Compound & Symmetry & System & Method & Remark & Result \\
\hline
antimony interstitial in amorphous SiO$_2$ & - & charge state +3, averaged over the lowest-energy site in each cell & r²SCAN & this method missed its lab check; a learned potential made the glass & NN distance around Sb 1.95 Å \\
extra Sb atom in OSG (SiCOH) in which one quarter of the bridges are CH$_2$ & - & charge state +1, averaged over the lowest-energy site in each cell & r²SCAN & this method missed its lab check; the glass is a bond-switching model & NN distance around Sb 1.71 Å \\
molybdenum & Im$\bar{3}$m, No. 229 & Sb solute substituting for Mo at the 71° mixed dislocation with Burgers vector 1/2⟨111⟩, b = 1/2⟨111⟩, ξ ∥ ⟨111⟩, (110) glide plane, defect repeated periodically every 8.1 Å along the line & GGA-PBEsol & - & Sb nearest-neighbour distance at the dislocation core 2.74 Å; Löwdin charge on Sb at the dislocation core -0.02 e; distance from the dislocation core center to the most stable site 2.3 Å; excess Voronoi volume of the lowest-energy site, evaluated in the undecorated dislocation core 12.4 % \\
silicon & Fd$\bar{3}$m, No. 227 & Sb substituting for Si at an undissociated 60° dislocation, Burgers vector 1/2⟨110⟩, line along ⟨110⟩, glide plane (111), core structure: glide set, with a 5/7 ring and its core atoms paired along the line, one defect per 15.4 Å of line & r²SCAN & - & shortest interatomic distance from Sb in the bulk crystal (charge state +1) 2.56 Å; Löwdin atomic charge on Sb in the bulk (q = +1) 0.34 e \\
germanium & Fd$\bar{3}$m, No. 227 & substitutional Sb on the Ge site at a perfect screw dislocation, Burgers vector 1/2⟨110⟩, line along ⟨110⟩, core structure: glide set, reconstructed with a double period, one defect per 16.1 Å of line & r²SCAN & - & shortest interatomic distance from Sb in the bulk crystal (charge state +1) 2.63 Å; Löwdin atomic charge on Sb in the bulk (q = +1) 0.37 e \\
W & Im-3m & Sb on W's site at the 1/2⟨111⟩ screw dislocation, Burgers vector 1/2⟨111⟩, line along ⟨111⟩, one defect per 8.2 Å of line & GGA-PBEsol & - & Sb nearest-neighbour distance at the dislocation core 2.71 Å; Löwdin charge on Sb at the dislocation core 0.09 e; distance from the dislocation core center to the most stable site 1.5 Å; excess Voronoi volume of the lowest-energy site, evaluated in the undecorated dislocation core 3.4 % \\